First-principles data

r²SCAN run on R3m-phase InGaZnO4 doped on the Ga site at Pb/(Pb + Ga) = 11.1 at.% (1.4×10²¹ Pb atoms/cm³), Ga–Zn layer-segregated crystal, periodically repeated neutral dopant, fixed undoped r2SCAN cell, mirror-only (m) site (remark: not checked against measurements; the cell's shape limits the site symmetry) finished: mean nearest-neighbour distance of lead = 2.177 Å, smallest interatomic separation between Pb and its nearest neighbors (NN) = 2.160 Å, largest first-shell Pb–neighbor separation = 2.221 Å, off-centre displacement of lead = 0.06 Å, average nearest-neighbor distance of the replaced atom in the undoped crystal = 1.932 Å